DFT results

mBEEF gives the (110) surface of Zr3Fe2Cu (space group P4/mmm) (8.8 Å film) a work function of 3.96 eV.
DFT (LDA) gives MgAg2GeS4 (space group I-4) an electron effective mass of 0.17 electron masses.
DFT-HSE06 predicts that a (100)-oriented TiTe surface (space group No. 62) (10.1 Å thick) has a theoretical band gap of 0.00 eV.
DFT-HSE06 gives Sb substituting for Pt in B20 PtAl (space group P213) (1 in 16) a substitution energy of 4.82 eV.
PET-OMat-S (machine-learned potential) gives TiPtCoCu (space group No. 11) an elastic Debye temperature of 360.5 K.
DFT-r2SCAN gives the (101) surface of Ti3Ni2 (space group P4/mmm) (8.7 Å film) a work function of 4.01 eV.
DFT-PBEsol gives a (100)-oriented film of Sr2IrO3 (thickness t ≈ 7 Å (ordered-cell indices), Cu substitution at the outermost Ir sites) a density of states within about 0.2 eV of the Fermi level of 0.268 states/eV per atom.
PET-OMat-S (machine-learned potential) predicts that a neutral Ga-site vacancy (V_Ga) (site 1 of 3) in Ga5Al2PAs6 (space group No. 119) (pure-element reservoirs, 28-atom supercell) has a formation energy of 3.19 eV.
SevenNet-0 (machine-learned potential) gives a neutral O interstitial in HfTi2C (space group Cmmm) (36-atom cell, from the pure elements) a formation energy of -4.69 eV.
DFT-PBEsol gives Li substituting for Au in Pd2NiAu (space group P4/mmm) (1 in 8) (remark: doubtful: the average over energy may be far from the value at the Fermi level itself, and can even change the other way) a spin polarisation near the Fermi level of -48.31 %.
DFT-PBEsol predicts that HfTaGaC (space group No. 164) has a density of states within about 0.4 eV of the Fermi level of 0.311 states/eV per atom.
DFT-PBEsol gives Ba2NiSbO6 (space group Fm-3m) a formation energy of -1.98 eV per atom.
HISS predicts that a (100)-oriented Rh3In surface (space group No. 139) (7.9 Å thick) has a density of states within about 0.2 eV of the Fermi level of 0.579 states/eV per atom.
DFT-HSE06 predicts that the (100) surface of Fe2Al (space group I4/mmm) (5.7 Å film) has a density of states within about 0.2 eV of the Fermi level of 0.291 states/eV per atom, a spin polarisation near the Fermi level of -8.25 % and a largest spin moment on one atom of 3.038 μB.
DFT-r2SCAN gives a neutral N-on-C antisite defect (N_C) (site 2 of 2) in Hf5C4N (space group No. 12) (pure-element reservoirs, 30-atom supercell) a formation energy of -1.72 eV.
r2SCAN+D4 gives a neutral Ga vacancy (site 3 of 3) in In3Ga3As2Sb4 (space group P3m1) (36-atom cell) (remark: doubtful) a net spin moment of the cell of 0.410 μB and a largest spin moment on one atom of 0.063 μB.
HSE12s gives the (0001) surface of Ni3In (space group P63/mmc) (6.2 Å film) a density of states within about 0.2 eV of the Fermi level of 0.200 states/eV per atom and a largest spin moment on one atom of 1.023 μB.
DFT-PBEsol predicts that the (110) surface of Sr4Mg3Ag (space group P4/mmm) (14.3 Å film) has a theoretical band gap of 0.00 eV.
DFT-r2SCAN gives a neutral Ni-site vacancy (V_Ni) in Pd4Ni (space group No. 166) (35-atom simulation cell) a mean outward shift of the defect site's first shell of neighbours of -0.011 Å and a largest shift of a host atom of 0.050 Å.
r2SCAN+D4 predicts that a neutral Bi-site vacancy (V_Bi) in BaCuBiAs (space group No. 129) (32-atom simulation cell) has a density of states within about 0.4 eV of the Fermi level of 0.557 states/eV per atom.
DFT-HSE06 gives Al on the Zn site (Al_Zn) (site 3 of 3) in SrZn3 (space group No. 12) (1/27 substitution) a density of states within about 0.4 eV of the Fermi level of 0.417 states/eV per atom.
DFT-r2SCAN predicts that a (100)-oriented CuSn4 surface (space group No. 125) (6.3 Å thick) (remark: doubtful) has a density of states within about 0.2 eV of the Fermi level of 0.343 states/eV per atom.
DFT-r2SCAN predicts that a (001)-oriented MnTiF6 surface (space group No. 225) (4.0 Å thick) has a surface energy of 0.39 J/m².
DFT-r2SCAN gives La2Cu5Au (space group No. 38) a mean distance from Cu to its 12 nearest neighbours of 2.956 Å.